Calculated properties

Formula  Space group  System  Theory  Remark  Result
ZnInGaO4  R3m  Cr incorporated on the Zn sublattice (Cr_Zn), ordered cell, q = +2, 2 unpaired spins, no phonon-electron scattering, isotropic average  PBEsol (partly with r²SCAN force constants) + T-matrix and Boltzmann transport  the same calculation in r2SCAN missed its lab check on dopants that give free carriers; the defect's scattering is probably a little low; leaves out scattering by the defect's spin or reorientation; the real, disordered material conducts heat much less well  defect concentration for a 10% reduction in lattice thermal conductivity at 300 K 5.9e+19 per cm³
cubic diamond (C)  -  Mo on a lattice site (Mo_C), uncharged, 2 unpaired e⁻  PBEsol (partly with r²SCAN force constants) + T-matrix and Boltzmann transport  the same calculation in r2SCAN missed its lab check; leaves out scattering by the defect's spin or reorientation; from a small supercell, whose images affect the defect strongly  defect concentration for a 10% reduction in lattice thermal conductivity at 300 K 1.3e+18 per cm³; defect concentration for a 50% reduction in lattice thermal conductivity at 300 K 1.8e+19 per cm³
3C-SiC  F-43m  Ga on Si's site, charge -1, no free-carrier scattering  PBEsol (partly with r²SCAN force constants) + T-matrix and Boltzmann transport  the same calculation in r2SCAN missed its lab check on dopants that give free carriers; the defect's scattering is probably a little low; may not be converged in the phonon mesh  defect concentration for a 10% reduction in lattice thermal conductivity at 300 K 3.8e+18 per cm³; defect concentration for a 50% reduction in lattice thermal conductivity at 300 K 9e+19 per cm³
Si  -  Rh on a lattice site (Rh_Si), charge state +1, free-carrier scattering neglected  r²SCAN + T-matrix and Boltzmann transport  this method missed its lab check on dopants that give free carriers  defect concentration for a 10% reduction in lattice thermal conductivity at 300 K 3.8e+18 per cm³; defect concentration for a 50% reduction in lattice thermal conductivity at 300 K 8.1e+19 per cm³
GaN  -  Ni incorporated on the Ga sublattice (Ni_Ga), uncharged, 3 unpaired electrons per defect, mean over crystal directions  PBEsol (partly with r²SCAN force constants) + T-matrix and Boltzmann transport  the same calculation in r2SCAN missed its lab check; leaves out scattering by the defect's spin or reorientation  defect concentration for a 10% reduction in lattice thermal conductivity at 300 K 7.1e+19 per cm³
alpha-Al2O3  -  Be incorporated on the Al sublattice (Be_Al), off-site Be, q = -1, direction-averaged, carrier scattering not included  PBEsol (partly with r²SCAN force constants) + T-matrix and Boltzmann transport  the same calculation in r2SCAN missed its lab check on dopants that give free carriers; the defect's scattering is probably a little low  defect concentration for a 10% reduction in lattice thermal conductivity at 300 K 6.8e+19 per cm³
AlN  -  interstitial Zn (Zn_i), direction-averaged, defect charge +2, carrier-phonon scattering not included  HSE06 (partly with r²SCAN force constants) + T-matrix and Boltzmann transport  the same calculation in r2SCAN missed its lab check on dopants that give free carriers; the defect's scattering is probably a little low  defect concentration for a 10% reduction in lattice thermal conductivity at 300 K 2.9e+18 per cm³; defect concentration for a 50% reduction in lattice thermal conductivity at 300 K 4.4e+19 per cm³
InP  -  interstitial Al (Al_i), charge state +3, free-carrier scattering neglected  r²SCAN + T-matrix and Boltzmann transport  this method missed its lab check on dopants that give free carriers; the defect's scattering is probably a little low  defect concentration for a 10% reduction in lattice thermal conductivity at 300 K 2.4e+18 per cm³; defect concentration for a 50% reduction in lattice thermal conductivity at 300 K 3.7e+19 per cm³